At the PBEsol level, calcium-doped HfO2 in the polar Pca2_1 phase, Ca on 6.25% of cation sites with compensating V_O on 3.12% of O sites (uniform switching through the tetragonal structure, (111) film, ε_biax = -2%, one quasirandom Hf30Ca2O62 cell) (remark: the same calculation in r2SCAN+rVV10 missed its lab check; the tetragonal structure is distorted; real films switch at far lower fields) shows an intrinsic coercive field from the path's steepest slope (forward) of 10.2 MV/cm and an intrinsic coercive field from the path's steepest slope (backward) of 13.9 MV/cm.
According to PBEsol, ZrO2 in the polar orthorhombic Pca2_1 structure with Ca replacing 3.12% of the cations and O vacancies on 1.56% (compensating) and 3.12% (uncompensated) of the O sites (no applied stress, one quasirandom Zr31CaO61 supercell, single-domain homogeneous reversal by way of the T phase (P4_2/nmc)) (remark: the same calculation in r2SCAN+rVV10 missed its lab check; real films switch at far lower fields) has an intrinsic coercive field from the path's steepest slope (forward) of 7.0 MV/cm and an intrinsic coercive field from the path's steepest slope (backward) of 5.3 MV/cm.